- Ir (No. 225), Fᵢ defect, ground-state configuration, F adjacent to 4 Ir, F₂ gas as the F reservoir: r²SCAN+rVV10 on rescaled r²SCAN geometries (remark: not checked against measurements) dissolution energy neglecting zero-point vibrations 4.08 eV, energy of solution corrected for zero-point vibrations using r2SCAN frequencies 4.14 eV
- bare Rh(111), O atom (bonded to C and Si, and to Rh of the surface) of intact adsorbed SiMe3(OMe), coverage 1.01 per nm²: PBEsol ΔSCF on r²SCAN+rVV10 geometries (remark: its lab check passed, but had no case like this) O 1s BE (vs. E_F, one-point calibration to experiment) 532.22 eV